CH₃CH₂C(O)CHCCHCH/Ir(211) / RPBE//rev-vdW-DF2 (remark: the same calculation in rev-vdW-DF2 missed its lab check) / formation energy relative to CH₄(g), H₂O(g) and H₂(g): 7.79 eV
adsorbed CHC on Si-terminated TaSi₂(101̄2) / r2SCAN+rVV10//rev-vdW-DF2 (remark: the same calculation in rev-vdW-DF2 missed its lab check) / formation energy relative to CH₄(g) and H₂(g): 2.39 eV